Calculated properties

hexagonal LaVSe4 (#187) by PBE+D3(BJ) -> enthalpy of formation -0.7 eV per atom
orthorhombic Ta2WSi6 (#21) by PET-OMat-S (machine-learned potential) -> enthalpy of formation -0.4 eV per atom
trigonal Cu4Ga4S3Se5 (#156) by SevenNet-l3i5 (machine-learned potential) (remark: doubtful: it includes the strain energy of another functional's geometry) -> enthalpy of formation -0.3 eV per atom
In8TeSSe6 (R3m) by PBE+D3(BJ) -> enthalpy of formation -0.5 eV per atom
PbSn (R-3m) by DFT-LDA -> enthalpy of formation 0.0 eV per atom
HfCo6Ge4Si2 (P-6m2) by TPSS (remark: doubtful: it includes the strain energy of another functional's geometry) -> enthalpy of formation -0.5 eV per atom
monoclinic MoTiCN (#6) by MACE-MPA-0 (machine-learned potential) -> enthalpy of formation -0.8 eV per atom
hexagonal Nb2ZrC (#194) by GGA-PBE -> enthalpy of formation -0.3 eV per atom
rhombohedral Mg6ZnO7 (#166) by GGA-PBEsol (remark: doubtful: it includes the strain energy of another functional's geometry) -> enthalpy of formation -2.6 eV per atom
trigonal RuSbBr6 (#162) by PBE+D3(BJ) -> enthalpy of formation -0.6 eV per atom
rhombohedral Sn2GeSi (#160) by GGA-PBE (remark: doubtful: it includes the strain energy of another functional's geometry) -> enthalpy of formation 0.2 eV per atom
CsPbICl2 (P4/mmm) by r2SCAN meta-GGA -> enthalpy of formation -1.6 eV per atom
InAlN2 (Cm), Cm order with 54% unlike pairs by GGA-PBE (remark: doubtful: it includes the strain energy of another functional's geometry) -> enthalpy of formation -0.6 eV per atom
rhombohedral CuPb4Se4S4 (#160) by PET-MAD-S 1.6 (machine-learned potential) -> enthalpy of formation -0.2 eV per atom
cubic Ba2ZrPbO6 (#225) by MACE-MPA-0 (machine-learned potential) -> enthalpy of formation -2.6 eV per atom
trigonal DyYMn2O6 (#143) by PBE+U -> enthalpy of formation -3.1 eV per atom